Calculated properties

Crystal & Space group & Case & Functional & Remark & Work function [eV] \\
\hline
Ca2YGa6 & - & (10-10) film, about 13 Å thick ({11-20} on the underlying hexagonal axes), with Sr for the outermost Ca & DFT (LDA) & - & 3.8 \\
La₂Pd₆Al & P3̄m1 & (101̄0) face, thickness t = 14.9 Å & DFT-r2SCAN & - & 3.2 \\
Mg₄NbRh₅ & P4/mmm & (101) face, thickness t = 12.2 Å & OFR2 & - & 3.8 \\
NbAu & P4/mmm & (110) surface, 8.0 Å film & mBEEF & - & 4.4 \\
V2Mo3Cr4 & P-3m1 & (10-10) surface, 14.5 Å film & DFT-r2SCAN & - & 4.1 \\
HfRuPtSi2 & I-4m2 & (100) surface, 5.9 Å film & DFT-PBEsol & - & 4.8 \\
Sr₂InSn & P2₁/m & (100) face, thickness t = 18.7 Å & rev-vdW-DF2 & - & 3.2 \\
ZrPd₂Ag & P4/mmm & (110) face, thickness t = 9.7 Å & DFT-PBEsol & - & 4.4 \\
Ti5NbIr6 & Immm & (010) surface, 10.5 Å film & HISS & - & 4.2 \\
Ti2Se & C2/m & (100) surface, 20.6 Å film & DFT-r2SCAN & - & 4.1 \\
Sc₄Au₃In & R3̄m & (112̄0) face, thickness t = 7.2 Å & DFT-HSE06 & - & 3.8 \\
BaIr & R3̄m & (112̄0) face, thickness t = 8.7 Å & DFT (LDA) & doubtful & 1.9 \\
MoReS₃Te & Pm & two-dimensional crystal, layer count 5 & r2SCAN+D3(BJ) & doubtful & 3.9 \\
Y₈RuCu₂ & C2/m & (110) face, thickness t = 9.6 Å & DFT-r2SCAN & - & 3.0 \\
Sc₂ZnGa & Fm3̄m & (110) face, thickness t = 4.7 Å & DFT-PBEsol & - & 3.7 \\
Au₃Sn₂Sb₂ & C2/m & (110) face, thickness t = 4.0 Å & DFT-PBEsol & - & 4.3 \\